First-principles data

With r²SCAN+rVV10, we obtain for an isolated slab with 6 metal-atom layers built from bulk ferroelectric Pca21 HfO$_{2}$ in the (001) orientation (polar axis c, 1×2 cell, with 2 × (OH⁻ added on the positive face and H⁺ added on the negative face), doped with 1 Al for Hf and 1 interstitial H per 52 Å² cell, dopants in the middle layers) (remark: not checked against measurements) a mean change on doping in the bond vectors of cation layer 1, counted from the polarization's positive face of 0.04 angstrom, a mean change on doping in the bond vectors of cation layer 2, counted from the polarization's positive face of 0.10 angstrom, a mean change on doping in the bond vectors of cation layer 3, counted from the polarization's positive face of 0.23 angstrom, a mean change on doping in the bond vectors of cation layer 4, counted from the polarization's positive face of 0.05 angstrom, a mean change on doping in the bond vectors of cation layer 5, counted from the polarization's positive face of 0.03 angstrom and a mean change on doping in the bond vectors of cation layer 6, counted from the polarization's positive face of 0.01 angstrom.
With r²SCAN+rVV10, we obtain for an isolated slab with 6 metal-atom layers built from bulk ferroelectric Pca21 ZrO$_{2}$ in the (100) orientation (polar axis: c, supercell: 1×2 (51 Å²), surfaces: bare, defects per supercell: 2 Al_Zr + 1 V_O, dopant position: second cation layer) (remark: not checked against measurements; the doped film is only metastable) an average bond-vector change from doping in cation layer 1, counting from the doped side of 0.60 angstrom, an average bond-vector change from doping in cation layer 2, counting from the doped side of 0.67 angstrom, an average bond-vector change from doping in cation layer 3, counting from the doped side of 0.12 angstrom, an average bond-vector change from doping in cation layer 4, counting from the doped side of 0.04 angstrom, an average bond-vector change from doping in cation layer 5, counting from the doped side of 0.03 angstrom and an average bond-vector change from doping in cation layer 6, counting from the doped side of 0.02 angstrom.
With r²SCAN+rVV10, we obtain for an isolated slab with 6 metal-atom layers built from bulk P42/nmc ZrO$_{2}$ in the (101) orientation (indexed with a = 3.6 Å, b = 3.6 Å, c = 5.2 Å, no adsorbates, Sc-doped in the first cation layer, 2 Sc on Zr sites and 1 O vacancy per 45 Å² cell) (remark: not checked against measurements) an average bond-vector change from doping in cation layer 1, counting from the doped side of 0.48 angstrom, an average bond-vector change from doping in cation layer 2, counting from the doped side of 0.23 angstrom, an average bond-vector change from doping in cation layer 3, counting from the doped side of 0.06 angstrom, an average bond-vector change from doping in cation layer 4, counting from the doped side of 0.02 angstrom, an average bond-vector change from doping in cation layer 5, counting from the doped side of 0.01 angstrom and an average bond-vector change from doping in cation layer 6, counting from the doped side of 0.01 angstrom.
Calculations on an isolated slab with 6 metal-atom layers built from bulk ferroelectric Pca21 HfO$_{2}$ in the (001) orientation (polar axis along c, 1×2 supercell, positive face with 2 added OH⁻ and negative face with 2 added H⁺, 1 substitutional La on Hf and 1 substitutional F on O per 52 Å² cell, dopants in the outermost cation plane on the positive side) with r²SCAN+rVV10 (remark: not checked against measurements) yield a mean change on doping in the bond vectors of cation layer 1, counted from the polarization's positive face of 0.28 angstrom, a mean change on doping in the bond vectors of cation layer 2, counted from the polarization's positive face of 0.15 angstrom, a mean change on doping in the bond vectors of cation layer 3, counted from the polarization's positive face of 0.04 angstrom, a mean change on doping in the bond vectors of cation layer 4, counted from the polarization's positive face of 0.02 angstrom, a mean change on doping in the bond vectors of cation layer 5, counted from the polarization's positive face of 0.01 angstrom and a mean change on doping in the bond vectors of cation layer 6, counted from the polarization's positive face of 0.00 angstrom.
Calculations on an isolated slab with 6 metal-atom layers built from bulk ferroelectric Pca21 ZrO$_{2}$ in the (100) orientation (polar axis c, 1×2 cell, bare, doped with 1 N for O and 1 F for O per 51 Å² cell, dopants in the second cation layer) with r²SCAN+rVV10 (remark: not checked against measurements; the doped film is only metastable) yield an average bond-vector change from doping in cation layer 1, counting from the doped side of 0.09 angstrom, an average bond-vector change from doping in cation layer 2, counting from the doped side of 0.11 angstrom, an average bond-vector change from doping in cation layer 3, counting from the doped side of 0.07 angstrom, an average bond-vector change from doping in cation layer 4, counting from the doped side of 0.03 angstrom, an average bond-vector change from doping in cation layer 5, counting from the doped side of 0.02 angstrom and an average bond-vector change from doping in cation layer 6, counting from the doped side of 0.01 angstrom.
Calculations on a free-standing (111) film of 6 cation layers cut from cubic (fluorite, Fm-3m) CeO2 (1×2 cell, bare, doped with 2 Gd for Ce and 1 O vacancy per 102 Å² cell, dopants in the outermost cation layer) with r²SCAN+rVV10 (remark: not checked against measurements) yield an average bond-vector change from doping in cation layer 1, counting from the doped side of 0.26 angstrom, an average bond-vector change from doping in cation layer 2, counting from the doped side of 0.06 angstrom, an average bond-vector change from doping in cation layer 3, counting from the doped side of 0.02 angstrom, an average bond-vector change from doping in cation layer 4, counting from the doped side of 0.01 angstrom, an average bond-vector change from doping in cation layer 5, counting from the doped side of 0.00 angstrom and an average bond-vector change from doping in cation layer 6, counting from the doped side of 0.00 angstrom.